GaPt₂CaSi (space group #107); rMS-RPBEl; E_form: -0.85 eV atom⁻¹
RuAl2 (space group I4/mmm); r2SCAN meta-GGA; E_form: -0.75 eV atom⁻¹